crystal; space group; case; functional; result; measured
BiInCdTe; R3m; on the lattice of CdInSbTe; SevenNet-0+D3(BJ) (machine-learned potential); "VRH shear modulus G 5.70 GPa; Hill-averaged Young's modulus 16.43 GPa; elastic constant C11 55.04 GPa; elastic constant C12 42.77 GPa; elastic constant C13 41.82 GPa; elastic constant C33 59.56 GPa"; -
zinc-blende ZnS; F-43m; -; GGA-PBEsol; E_form -0.83 eV atom⁻¹; formation enthalpy = -206 kJ/mol (sphalerite, 298 K)
BiCd2SbO6; R-3; -; HSE; E_form -1.25 eV atom⁻¹; -
FeCaSb2O6; R3; -; AK13; magnetic moment 0.40 μB/atom; -
Ba2SrHf3O9; P4/mmm; -; WC; computed electronic band gap 3.61 eV; -
HfScZn4; P63mc; -; r²SCAN+SOC; volume 16.2 Å³ per atom; -
ScLiK2Br6; I4/m; +0.75% biaxial strain in the (001) plane; HSE; volume 30.4 Å³ per atom; -
Ca5BaO6; C2/m; -; rigid-ion Morse (force field); compression modulus 101 GPa; -